Hf4 Nb1 Se6 Ta1 Te6 [P1, triclinic]
functional: BEEF-vdW
remark: doubtful: it includes the strain energy of another functional's geometry
energy of mixing from Hf2TaSe3Te3 and Hf2NbSe3Te3 in the Cm structure: -0.884 meV/atom